Within DSH, MgZnSeTe [R3m] (+1.6% biaxial strain in the (0001) plane, other dimensions held) is found to have a computed smallest direct gap of 2.777 eV.
orthorhombic Lu$_{2}$InGaN$_{4}$ [Amm2, #38] was studied in r2SCAN+D3(BJ)-ATM, where its mean electron effective mass equals 0.23 m_e.
Within PET-OMat-S (machine-learned potential), tetragonal AuAgAl$_{2}$ [P4/mmm, #123] is found to have a volume of 17.0 Å³/atom.
Within SevenNet-l3i5 (machine-learned potential), monoclinic NaTl$_{2}$TaO$_{4}$ [Cm, #8] is found to have a bulk modulus of 26 GPa.
hexagonal CoB [P6$_{3}$/mmc, #194] was studied in PBEsol+DMFT, where its largest lasting moment of a d shell in the paramagnet equals 0.021 μB, its largest instantaneous moment of a d shell equals 1.399 μB and its mass enhancement of the quasiparticles equals 1.222.
orthorhombic K$_{2}$CuBr [Cmcm, #63] was studied in PET-MAD-S 1.6 (machine-learned potential) (remark: without LO-TO splitting), where its highest zone-center phonon frequency equals 224 cm-1.
cubic NiCu$_{2}$Al [F-43m, #216] was studied in r2SCAN, where its density of states within about 0.2 eV of the Fermi level equals 0.383 states/eV per atom and its mean Fermi velocity equals 8.458 10⁵ m/s.
Within PET-OMat-S (machine-learned potential), La6N2Se3S [C2] is found to have a bulk modulus of 78 GPa.
Within r2SCAN+SOC, orthorhombic ZrRhPdAg [Pmmm, #47] is found to have a volume of 16.3 Å³/atom.
Within PET-MAD-S 1.6 (machine-learned potential), tetragonal TiNbRu [I4mm, #107] is found to have an elastic constant C44 of 95.50 GPa, a Poisson's ratio (Hill average) of 0.280, a longitudinal speed of sound in a polycrystal of 5.776 km/s, a transverse speed of sound in a polycrystal of 3.192 km/s and an elastic Debye temperature of 420.4 K.
Within PET-OMat-S (machine-learned potential), hexagonal Zr$_{3}$PdAl$_{3}$Si$_{2}$ [P-62m, #189] is found to have a volume of 17.2 Å³/atom.
Within HSE06, CuPt-ordered InGaP$_{2}$ is found to have a computed smallest direct gap of 1.535 eV. Experimentally, it has a band gap of 1.85 eV (CuPt-ordered, 298 K, ordered alloy, smallest gap observed).
monoclinic Pb$_{4}$Se$_{2}$STe [Cm, #8] (+1% uniaxial strain parallel to [001]) was studied in GFN1-xTB (tight binding), where its volume equals 26.2 Å³/atom.
hexagonal ZrW$_{2}$C [P6$_{3}$/mmc, #194] was studied in r2SCAN, where its density of states within about 0.2 eV of the Fermi level equals 0.688 states/eV per atom.
Hg5S4Te [R3m] was studied in r2SCAN+D3(BJ)-ATM, where its volume equals 27.5 Å³/atom.
tetragonal In$_{2}$Ga$_{2}$BAs$_{5}$ [I-4m2, #119] (+3% uniaxial strain parallel to [110]) was studied in GAM, where its volume equals 24.9 Å³/atom.